formula & system & theory & remark & result \\
\hline
freestanding (001)-oriented tetragonal HfO2 (P42/nmc) thin film with a thickness of 6 cation layers & bare surfaces, 2 × 1 lateral supercell, indices for lattice parameters 3.6, 3.6 and 5.2 Å & r2SCAN+rVV10 & not checked against measurements; it may have no barrier to the lower form; only metastable; the k-mesh can miss a band edge & electron affinity (from the bulk band edge, mean of both faces) 3.13 eV \\
(001) slab in vacuum with 10 cation layers cleaved from bulk α-PbO2-type TiO2 (space group Pbcn) & indices in the a, b, c = 4.5, 5.5, 4.9 Å setting, adsorbate-free & one-shot HSE06 on r2SCAN+rVV10 orbitals and geometries & not checked against measurements; one-shot gaps come out too wide in this compound; the k-mesh can miss a band edge & electron affinity (from the bulk band edge, mean of both faces) 3.52 eV \\
a free-standing (001) film of 6 cation layers cut from tetragonal (P42/nmc) ZrO2 & indexed on a 3.6 × 3.6 × 5.2 Å cell, with 1 × (O added as a peroxide) on each face per 26 Å² cell & one-shot HSE06 on r2SCAN+rVV10 orbitals and geometries & not checked against measurements; the k-mesh can miss a band edge & electron affinity (from the bulk band edge, mean of both faces) 3.12 eV \\
m-Hf0.5Zr0.5O2 (010) slab in vacuum (P21/c, 6 cation layers) & Hf and Zr occupying alternate planes, relaxed in-plane cell vectors, as-cleaved areas used, adsorbate-free & r2SCAN+rVV10 & not checked against measurements; the k-mesh can miss a band edge & electron affinity (from the bulk band edge, face with the higher vacuum level) 3.89 eV; electron affinity (from the bulk band edge, face with the lower vacuum level) 3.86 eV \\
freestanding AlN thin film with (0001) orientation and 10 cation layers derived from the wurtzite structure (P63mc) & 2×2 lateral supercell (A = 33 Å²), F⁻ anions added on the positive polar face and H⁺ cations on the negative one, 3 per face & one-shot HSE06 on r2SCAN+rVV10 orbitals and geometries & not checked against measurements; sensitive to the arrangement of H; the k-mesh can miss a band edge & electron affinity (from the bulk band edge, polarization's positive face) 5.17 eV; electron affinity (from the bulk band edge, polarization's negative face) -1.35 eV \\
free-standing rutile (P42/mnm) SnO2(100) slab with 8 cation layers & pristine surface & one-shot HSE06 on r2SCAN+rVV10 orbitals and geometries & not checked against measurements; a one-shot gap may be too wide; the k-mesh can miss a band edge & electron affinity (from the bulk band edge, mean of both faces) 6.39 eV \\
substrate-free film with 6 layers of cations cut parallel to (100) from a theta-phase Al2O3 crystal (C2/m) & indexed on a 11.8 × 2.9 × 5.6 Å cell, 2×1 cell, with 2 × (O replaced by 2 F) on each face per 33 Å² cell & r2SCAN+rVV10 & not checked against measurements; the k-mesh can miss a band edge & electron affinity (from the bulk band edge, mean of both faces) 3.34 eV \\
freestanding ZnO thin film with (10-10) orientation and 6 cation layers derived from the wurtzite structure (P63mc) & 2×1 slab, coverage of 1 H2O per 34 Å² on each face & one-shot HSE06 on r2SCAN+rVV10 orbitals and geometries & not checked against measurements; sensitive to the arrangement of H; the k-mesh can miss a band edge & electron affinity (from the bulk band edge, mean of both faces) 4.38 eV \\
free-standing β-Ga2O3 (100) slab (C2/m phase) with 6 cation layers & indexed with a = 12.2 Å, b = 3.0 Å, c = 5.8 Å, (2×1) slab, each surface with 4 adsorbed H2O per 35 Å² & one-shot HSE06 on r2SCAN+rVV10 orbitals and geometries & not checked against measurements; some molecules are loosely bound and turn easily; sensitive to the arrangement of H; the k-mesh can miss a band edge & electron affinity (from the bulk band edge, mean of both faces) 3.45 eV \\